Calculated properties

Calculations on MgSn5 (R32, no. 155) with DFT-r2SCAN yield a calculated band gap of 0.0 eV.

With DFT-HSE06, we obtain for CaMgScWO6 (Cm, no. 8) a calculated band gap of 0.0 eV.

With DFT-PBEsol, we obtain for zinc-blende ZnSe (F-43m) (-3% uniaxial strain along [111]) a calculated band gap of 1.1 eV. In the lab, unstrained ZnSe (F-43m) shows a band gap of 2.8 eV (0 K).

Calculations on InAl3BP5 (R3m) (on the lattice of InAl3BAs5) with HSE12 yield a calculated band gap of 1.2 eV.

With DFT-HSE06, we obtain for ordered In0.875Al0.125P (F-43m, no. 216) a calculated band gap of 1.7 eV.

Calculations on Mg2Y2LuIn (P-3m1, no. 164) with r2SCAN+D3(BJ)-ATM yield a calculated band gap of 0.0 eV.

With DFT-HSE06, we obtain for ZrV2N3 (R32, no. 155) (on the lattice of ZrNb2N3) a calculated band gap of 0.0 eV.

With DFT-HSE06, we obtain for Ba4Sb2O (I4mm, no. 107) a calculated band gap of 1.2 eV.

Calculations on Ba2InO3Cl (P4/nmm, no. 129) with DFT-HSE06 yield a calculated band gap of 3.4 eV.

With HSEsol+SOC, we obtain for AlGeSi6 (R3, no. 146) a calculated band gap of 0.0 eV.

With DFT (LDA), we obtain for ordered In0.5Al0.5S (C2/c, no. 15) a calculated band gap of 0.2 eV.

With PBE0+SOC, we obtain for SrBi2O4 (C2/m, no. 12) (-0.75% biaxial strain in the (100) plane) a calculated band gap of 4.3 eV.

With PBEsol+DMFT, we obtain for Pb2CuO4 (I4/mmm, no. 139) a calculated band gap of 0.0 eV.

Calculations on AgAlTe2 (I-42d) (+0.8% uniaxial strain along [110]) with DFT-r2SCAN yield a calculated band gap of 1.7 eV. As measured, unstrained AgAlTe2 (I-42d) has a band gap of 2.27 eV.

With B3PW91, we obtain for Mg2Hg3Se3Te2 (R3m, no. 160) (+3% biaxial strain in the (0001) plane) a calculated band gap of 0.3 eV.

With DFT-PBEsol, we obtain for Cs2HfBr5I (I4mm) (-2% uniaxial strain along [110]) a calculated band gap of 2.6 eV.

With PBEsol+DMFT, we obtain for Ba2NbO4 (I4/mmm) a calculated band gap of 0.0 eV.

Calculations on CdN6 (C2, no. 5) with DD-r2SCANH yield a calculated band gap of 4.8 eV.

With HSE12s, we obtain for Pd3Pt5Ag (Imm2, no. 44) a calculated band gap of 0.0 eV.

Calculations on Cs2CdZrO4 (I-4, no. 82) with optB88-vdW yield a calculated band gap of 3.0 eV.

With DFT-HSE06, we obtain for Cu2SnTe3 (Imm2, no. 44) (+1.6% biaxial strain in the (001) plane, other dimensions held) (remark: doubtful) a calculated band gap of 0.2 eV.

With HISS, we obtain for Ta3Ir4Cu (Pmmm, no. 47) a calculated band gap of 0.0 eV.

With DFT-HSE06, we obtain for TaWN2 (P-6, no. 174) a calculated band gap of 0.0 eV.

With DFT-r2SCAN, we obtain for Zn2Ni3As (R-3m, no. 166) a calculated band gap of 0.0 eV.

With r2SCAN+D4, we obtain for BaMg5P4 (P-3m1, no. 164) (+2.25% uniaxial strain along [1-100], other dimensions held) a calculated band gap of 1.2 eV.

With vdW-DF2, we obtain for Cd2ZnTe3 (Cmc21, no. 36) a calculated band gap of 0.5 eV.

With DFT-HSE06, we obtain for Ba2PdCu (Amm2, no. 38) a calculated band gap of 0.0 eV.

With DFT (LDA), we obtain for CaF2 (Fm-3m) a calculated band gap of 7.4 eV. As measured, CaF2 (Fm-3m) has a band gap of 12.0 eV (approximate value).

With PBE0, we obtain for cadmium cyanamide (R-3m, no. 166) a calculated band gap of 4.2 eV.

With WC, we obtain for Sr2LuPO6 (Fm-3m) a calculated band gap of 4.9 eV.

With DFT-r2SCAN, we obtain for MgZn3Se3Te (P3m1) (-1% biaxial strain in the (11-20) plane) a calculated band gap of 1.1 eV.

Calculations on ordered Mg0.5Zn0.5Lu (Fm-3m, no. 225) with LDA (VWN)+SOC yield a calculated band gap of 0.0 eV.